{"compound": "the gas-phase silylation BBr3 + SiHCl3 → BBr2SiCl3 + HBr", "method": "ωB97X-D3(BJ)", "B-Br distance (reacting bond in the first reactant) [Å]": 1.89, "B-Br Mayer bond order (reacting bond in the first reactant)": 1.38, "Hirshfeld charge on the B in the first reactant [e]": 0.09, "H-Si distance (reacting bond in the second reactant) [Å]": 1.47, "H-Si Mayer bond order (reacting bond in the second reactant)": 0.94}
{"compound": "the transition state of the gas-phase ligand exchange WBr5 + BCl3 → WBr4Cl + BBrCl2", "system": "doublet path, step 2 of 2", "method": "ωB97X-D3(BJ)", "B-Br distance (bond that the reaction forms) [Å]": 1.98, "B-Br Mayer bond order (bond that the reaction forms)": 1.04}
{"compound": "the gas-phase protolysis BH2Br + H2 → BH3 + HBr", "method": "ωB97X-D3(BJ)", "B-Br distance (reacting bond in the first reactant) [Å]": 1.89, "B-Br Mayer bond order (reacting bond in the first reactant)": 1.34, "Hirshfeld charge on the B in the first reactant [e]": 0.15, "H-H distance (reacting bond in the second reactant) [Å]": 0.76, "H-H Mayer bond order (reacting bond in the second reactant)": 1.00}